Calculated properties

According to PBEsol, a substitutional O impurity (O_{Si}) in silicon-I (neutral, O relaxed off the site, like an interstitial beside a vacancy) (remark: from a small supercell, whose images affect the defect strongly) has a d(O–Si) for the 2 closest Si neighboring O or its starting site of 1.70 Å, an O–Si bond-stretching force constant k (2 closest Si among the neighbours of O and of its original site) of 14.4 eV/Å², an interatomic distance between O and the 3rd through 4th nearest of the silicon atoms neighboring it or its unrelaxed position of 2.95 Å and an O–Si bond-stretching force constant (3rd to 4th closest Si atoms among the neighbours of O and of its original site) of 0.1 eV/Å².